DFT results

Crystal, Symmetry, Case, Functional, Result
V2Pb, I4/mmm, on the lattice of V2Sn, DFT-r2SCAN, calculated band gap Eg 0.00 eV
ordered Hf0.5Zr0.5Se1.5Te0.5, "Pm, #6", -, MS-B86bl, electronic DOS in a window of about ±0.2 eV centered on the Fermi energy 0.065 states/eV per atom
In8Al2P8BiSb, Pm, -, DFT (LDA), calculated band gap Eg 0.00 eV
Be2SnGePAs3, P1, at 1 GPa, DFT-HSE06, a 5.417 Å; unit-cell edge length b 5.419 Å; c 6.653 Å; mass density 4.831 g/cm3; ⟨dNN⟩ 2.260 Å; minimum first-shell distance around Ge 2.352 Å